Computed values

At the r²SCAN+rVV10 level, a surface O atom (bonded to 3 Zn; 2.8 Å below the adsorbate-free surface's top heavy atom; one of 2 alike) beside reacted SiHCl3 (split into Cl2HSi (on O) and Cl (on Zn)) on fluorinated ZnO(10-10) surface of wurtzite, 11.9 F per nm² (0.75 nm⁻² coverage) (remark: the surface is metastable, as it has a lower form; other products may be lower) shows a min. O-Zn bond distance of 1.87 Å and a longest O–Zn bond length of 1.89 Å.